r2SCAN meta-GGA predicts that Si2GeC in P-4m2 (remark: doubtful: the cell and its end members may not have kept one structure) has an energy of mixing ΔE_mix (reference states: SiC and SiGe, both in space group F-43m) of 454.9 meV per atom.